First-principles data

a-InGaZnO$_{4}$ cooled at a rate of 270 × 10¹² K/s, O atom (bonded to 1 In, 1 Ga and 2 Zn; to 1 In, 1 Ga and 1 Zn without the defect; 2.52 Å from the defect) at an O vacancy holding one H (charge -1; as H on metal; the missing O was bonded to 1 In, 1 Ga and 1 Zn; nearest metals Zn at 1.6 Å, In at 2.0 Å, Ga at 2.5 Å, Zn at 3.1 Å and Zn at 3.5 Å); DFT-r2SCAN (remark: not checked against measurements; a learned potential made the glass; it may ionize in a larger cell; metals trap two of the electrons, and in HSE06 such forms are almost never as stable as charge +1; includes a lasting rearrangement of the glass; without the cell's charged background, about 0.2 eV higher per unit of positive charge; with the core hole its sign may differ); initial-state O 1s binding-energy shift (relative to its element's mean in the defect-free film): -0.22 eV; initial-state O 1s binding-energy shift (relative to the same atom without the defect): 0.32 eV
gaseous SbH2(SiH3), name: dihydrido(silyl)antimony; B2GP-PLYP-D3(BJ)//ωB97X-D3(BJ) (remark: not checked against measurements; the ion is at best metastable); adiabatic electron affinity: -0.20 eV; anion vertical detachment energy: 0.80 eV
amorphous SiO$_{2}$ surface with OH at an areal density of 4.1 nm⁻², C atom (in C7H6O; bonded to H, O and C, and to O of the surface) of reacted benzaldehyde (inserted into a surface Si-O bond), coverage = 0.69/nm2; r2SCAN on r2SCAN+rVV10 geometries (remark: one small patch, and a learned potential made the glass; the surface is metastable, as it has a lower form; other products may be lower); Bader charge of C (ground state): 1.03 e; Bader charge of C (with the core hole, counting its charge): -0.06 e; adsorbate's gain of Bader electrons with the core hole (which overstates the charge transfer): 0.62
beta-trisilicon tetranitride, substitutional germanium on the silicon site complexed with a silicon-site vacancy ($\mathrm{Ge_{Si}}$–$\mathrm{V_{Si}}$), charge -1, spin 1/2, about C1 symmetry, nucleus: N with 3 Si at 1.73 to 1.75 Å, 2.84 Å from the atom with the most spin; r2SCAN on HSE06 geometries (remark: in a test radical the isotropic part was over 25% off the all-electron value); isotropic ¹⁴N hyperfine coupling a: 3.31 MHz; axial ¹⁴N hyperfine coupling b (A∥ = a + 2b): 1.53 MHz
HBr adsorbed on GaN(0001), with OH on three in four of the top Ga atoms and H2O on the rest, coverage 0.95 per nm², intact; ωB97M-V//r2SCAN+rVV10 (remark: not checked against measurements; the slab has an unscreened polarization field; the surface is metastable, as it has a lower form; at best metastable, as a reacted form is lower in r2SCAN+rVV10); adsorption energy (negative if bound): -0.19 eV
the reaction Si3H8* + Cl* → SiH3SiH2SiH2* + HCl* on Si-terminated C49-TiSi2(021) (axes a < c < b); harmonic transition-state theory on optB88-vdW//rev-vdW-DF2 (remark: the same calculation in rev-vdW-DF2 missed its lab check on barriers); log10 of the backward rate constant in s⁻¹ (300 °C, per site at unit coverages): 3.6
gas-phase dissociation MoCpMe(CO)3 → MoCp(CO)3 + CH3; ωB97M-V//ωB97X-D3(BJ) (remark: not checked against measurements); bond dissociation energy at 0 K: 1.93 eV
gaseous Mn(O2CH)⁺, cation of: (formato)manganese; ωB97M-V//ωB97X-D3(BJ); ground-state spin multiplicity: 6